Compound; Case; Functional; Remark; Ir 4f7/2 core-electron binding energy (CEBE) from EF on a scale anchored to one measured line [eV]; Ir 4f7/2 core-level shift with respect to the substrate line [eV]; Initial-state term of ΔEB(Ir 4f7/2) relative to the substrate line [eV]; Relaxation contribution to the Ir 4f7/2 chemical shift with respect to the substrate peak [eV]
0.25 ML O(fcc)/Ir(111)-(2×2); "surface Ir atom (bonded to 9 Ir, and to C of the adsorbate; 1.2 Å below the adsorbate-free surface's top heavy atom) beside intact adsorbed aniline, coverage 0.98 per nm²"; r²SCAN ΔSCF on r²SCAN+rVV10 geometries; "its lab check passed, but had no case like this; a bond of the surface opens"; 60.38; -0.43; -0.55; 0.12